Simulation summary

r²SCAN+rVV10 run on hydroxylated β-Ga2O3(010) with 5.8 terminal and 5.8 bridging OH/nm², reaction O-SnMe(NMe2)2* + H2O → O-SnMe(NMe2)(OH)* + HNMe2 (co-reactant's ligand exchange; following O-H* + SnMe(NMe2)3 → O-SnMe(NMe2)2* + HNMe2; the grafted Sn is bonded to one O and one OH of the surface), in-plane supercell area 1.37 nm² finished: Bader charge on the reacting Ga atom in the transition state = 1.98 e, Bader charge on the reacting Sn atom in the transition state = 2.19 e, Bader charge on the reacting N atom in the transition state = -1.24 e